DFT results

[r2SCAN+D3(BJ)] InGaO3 in Cmc21: calculated E_gap = 2.25 eV [observed: InGaO3 (β-Ga2O3 type, C2/m): band gap = 3.3 eV (approximate)]